1. PbZnTe₂ (R3m), +2% isotropic strain within the (0001) plane: HSE06+D3 lowest ω_opt(Γ) (< 0 if imaginary) 21.86 cm⁻¹
2. Ni₁₂AlBi₃ (P4/mmm): SevenNet-0 (machine-learned potential) lowest ω_opt(Γ) (< 0 if imaginary) 43.84 cm⁻¹
3. Al (Ia-3): PET-MAD-S 1.6 (machine-learned potential) lowest ω_opt(Γ) (< 0 if imaginary) -119.6 cm⁻¹
4. gamma-ZrH, +0.8% isotropic strain within the (001) plane: r2SCAN meta-GGA lowest ω_opt(Γ) (< 0 if imaginary) 149.8 cm⁻¹
5. MgZnAsH (R-3m): MACE-MPA-0 (machine-learned potential) lowest ω_opt(Γ) (< 0 if imaginary) -200.8 cm⁻¹
6. NaLiTa₂S₄ (P-3m1): PET-OMAD-S (machine-learned potential) lowest ω_opt(Γ) (< 0 if imaginary) 43.11 cm⁻¹
7. MnCr₂SnO₆ (R3): rigid-ion Morse (force field) lowest ω_opt(Γ) (< 0 if imaginary) 178.5 cm⁻¹
8. Zr₄Ru₂NiGa (R-3m): SevenNet-0 (machine-learned potential) lowest ω_opt(Γ) (< 0 if imaginary) 33.27 cm⁻¹